Calculated properties

Compound  Case  Theory  Remark  Bond dissociation energy at 0 K [eV]
gas-phase dissociation SiCpCl → SiCp + Cl  -  PBE0-D3(BJ)//ωB97X-D3(BJ)  not checked against measurements  4.46
gas-phase dissociation Rh(PMe3) → Rh + PMe3  -  PBE0-D3(BJ)//ωB97X-D3(BJ)  not checked against measurements; a ground state's spin is unsure; an atom's spin-orbit lowering may be too small  2.16
reaction IrO(OH)2(g) → Ir(OH)2(g) + O(g)  -  r2SCAN-D4//ωB97X-D3(BJ)  not checked against measurements; includes a large, rough spin-orbit shift; a ground state's spin is unsure  5.20
reaction SiF3(OCH2CF3)(g) → SiF2(OCH2CF3)(g) + F(g)  -  r2SCAN-D4//ωB97X-D3(BJ)  not checked against measurements  6.83
reaction CoF2(NH2)(g) → CoF(NH2)(g) + F(g)  -  PBE0-D3(BJ)//ωB97X-D3(BJ)  not checked against measurements  3.42
reaction Rh(CO)(NO)(g) → Rh(CO)(g) + NO(g)  -  B2GP-PLYP-D3(BJ)//ωB97X-D3(BJ)  not checked against measurements  2.79
gas-phase dissociation n-C4F9 → CF3CF2CF2CF + F  parent molecule: nonafluorobutyl radical  PBE0-D3(BJ)//ωB97X-D3(BJ)  not checked against measurements  4.98
reaction HfS2(g) → HfS(g) + S(g)  -  ωB97M-V//ωB97X-D3(BJ)  not checked against measurements  4.44
reaction MnH(CO)2(g) → Mn(CO)2(g) + H(g)  -  ωB97M-V//ωB97X-D3(BJ)  not checked against measurements; a ground state's spin is unsure  2.74
the gas-phase dissociation SiH2Cl → SiHCl + H  -  r2SCAN-D4//ωB97X-D3(BJ)  not checked against measurements  2.75
gas-phase dissociation GaMe2(vinyl) → GaMe2 + C2H3  -  B2GP-PLYP-D3(BJ)//ωB97X-D3(BJ)  not checked against measurements  3.63
the gas-phase dissociation TiCl3(acac) → TiCl2(acac) + Cl  acac: acetylacetonato  B2GP-PLYP-D3(BJ)//ωB97X-D3(BJ)  not checked against measurements  3.25